When the (11$\bar{2}$0) facet of LaYNi$_{4}$Sn$_{2}$ (space group P$\bar{6}$m2) (t$_{film}$ = 8.7 Å) is calculated with hybrid DFT (HSE06), the workfunction is 3.8 eV.

When the (001) surface of Au6Ag2Zn3 (space group C2/m) (10.3 Å film) is calculated with DFT (PBEsol) (remark: doubtful: this method may have relaxed the cell to another structure than the given one), the workfunction is 4.8 eV.